Task: estimate the r²SCAN result for ZrSnGe (P4/nmm).
Answer: E_form -0.40 eV per atom

Task: estimate the r2SCAN+rVV10 result for CdZnIn2Ga2Sn2As4P4 (P1) (no spin).
Answer: E_form -0.30 eV per atom

Task: estimate the r²SCAN result for Ca2DyTaO6 (Pc).
Answer: E_form -3.48 eV per atom

Q: What does r2SCAN+rVV10 give for (SF6)(F2) (C2/c)?
A: The E_form is -1.54 eV per atom.

Q: What does r2SCAN+U give for PbMn2Ti3O12 (P-42_1m)?
A: The E_form is -2.40 eV per atom.

Q: What does r²SCAN give for CeNi4Si (Cmmm)?
A: The E_form is -0.56 eV per atom.

Task: estimate the r2SCAN+rVV10 result for ThCo (R-3m).
Answer: E_form 0.00 eV per atom

Q: What does r2SCAN+rVV10 give for In19As14Te7 (P31m)?
A: The E_form is -0.34 eV per atom.

Task: estimate the LDA result for WFeAs4 (P2_1/c).
Answer: E_form -0.05 eV per atom

Task: estimate the r²SCAN result for Ba3In3SnB4N4 (P3m1).
Answer: E_form -0.98 eV per atom

Q: What does rev-vdW-DF2 give for 2H-MoS2 (P63/mmc)?
A: The E_form is -0.96 eV per atom.
In the lab, it shows a formation enthalpy of -271.8 kJ/mol (molybdenite, 298.15 K).

Task: estimate the r2SCAN+rVV10 result for Na2Pd2Sb (Cmce).
Answer: E_form -0.36 eV per atom

Task: estimate the r2SCAN+rVV10 result for GaAl3Sb2As2 (P-4m2).
Answer: E_form -0.38 eV per atom

Q: What does r2SCAN+rVV10 give for Cd3ZnTe4 (P3m1)?
A: The E_form is -0.50 eV per atom.

Q: What does r2SCAN+rVV10 give for CrTa5Te4 (Cmmm)?
A: The E_form is -0.16 eV per atom.

Q: What does r²SCAN give for Ti15Sn4WO40 (P-1)?
A: The E_form is -2.94 eV per atom.

Q: What does r²SCAN give for Fr2Si4O9 (P6_3/m)?
A: The E_form is -2.77 eV per atom.

Task: estimate the r²SCAN result for ErRh3Si2 (C2/m).
Answer: E_form -1.06 eV per atom

Q: What does r2SCAN+U give for Be2FeAl3O8 (P2_1/m)?
A: The E_form is -3.00 eV per atom.

Q: What does r²SCAN give for Cs2Ir5O10 (Amm2)?
A: The E_form is -0.94 eV per atom.

Q: What does r2SCAN+rVV10 give for graphane (CH) (P-3m1)?
A: The E_form is -0.12 eV per atom.

Task: estimate the HSE result for Cu2BeHfTe4 (P-42m).
Answer: E_form -0.54 eV per atom

Task: estimate the r²SCAN result for dititanium carbide (R-3m).
Answer: E_form -0.73 eV per atom

Task: estimate the r²SCAN result for NbWRe2 (Fm-3m).
Answer: E_form -0.16 eV per atom

Q: What does r²SCAN give for Os2Al2Si (I4mm)?
A: The E_form is -0.59 eV per atom.

Task: estimate the HSE result for SnMo2O8 (P-3m1).
Answer: E_form -1.83 eV per atom

Task: estimate the r2SCAN+rVV10 result for Ag2Ga2TeSe3 (C2).
Answer: E_form -0.45 eV per atom

Q: What does r²SCAN give for Re25Co3B12 (Pm)?
A: The E_form is -0.24 eV per atom.

Task: estimate the r²SCAN result for Yb4ZrN4 (R-3m).
Answer: E_form -1.60 eV per atom

Q: What does r2SCAN+rVV10 give for In4AsP3 (P-43m)?
A: The E_form is -0.35 eV per atom.

Q: What does GGA-PBEsol give for Ac12Mg8Ir5 (F-43m)?
A: The E_form is -0.24 eV per atom.

Task: estimate the r²SCAN result for molybdic anhydride (P6_3/m).
Answer: E_form -2.02 eV per atom
In experiments on MoO3 (MoO3 type, Pnma), the formation enthalpy is -745.6 kJ/mol (298 K).